Calculated properties

Q: What does DFT-PBEsol give for InVO3 in R3c, No. 161?
A: The a is 5.290 Å, the lattice parameter c is 13.64 Å, the mass density is 6.442 g/cc, the mean distance to the closest neighbouring atom is 2.004 Å, the minimum distance from O to its nearest neighbors is 1.975 Å and the longest O bond length in the first coordination shell is 2.323 Å.

Q: What does DFT-PBE give for FeCoNi2B2 in Fmm2, No. 42?
A: The formation energy from the elements is -0.24 eV atom⁻¹.

Q: What does SCAN give for RbCuMnN2 in P-4m2, No. 115?
A: The DOS within ~0.2 eV of EF is 0.325 states/eV per atom, the spin polarization around the Fermi energy is 99.99 % and the largest local magnetic moment (spin contribution) is 3.399 μ_B.

Q: What does DFT-PBEsol give for CdIn2Se4 in P-42m, No. 111 (sheared by +4.5% between the [110] and [001] axes)?
A: The strain energy per atom is 3.862 meV per atom and the shear component of the stress tensor is 0.971 GPa.